Simulation summary

Al2MgSrZn2 (space group P-3m1, No. 164) was studied in MACE-MPA-0 (machine-learned potential), where its elastic tensor component C44 equals 23.67 GPa, its ν_VRH equals 0.257, its polycrystalline longitudinal elastic wave velocity vl equals 4.808 km s⁻¹, its transverse sound velocity vt of the polycrystalline aggregate equals 2.748 km s⁻¹ and its Debye characteristic temperature from elastic data equals 326.2 K.